First-principles data

η2-AlCu, +0.75% (001) biaxial strain by LDA → DOS within ~0.2 eV of E$_{F}$ 0.211 states/eV per atom
rhombohedral NbSnS$_{2}$Se$_{2}$ (R3m), at a pressure of 3 GPa by r²SCAN+D3(BJ) → mean atomic volume 20.9 Å^3/atom